rhombohedral LaPdCuLi (R3m, No. 160) (under +3.6% shear between [11-20] and [1-100]) was studied in DFT (r2SCAN), where its nearest-neighbor distance averaged over all atoms equals 2.646 Å, its shortest bond length from Li to its first coordination sphere equals 2.529 Å and its largest Li–ligand distance in the first coordination shell equals 2.606 Å.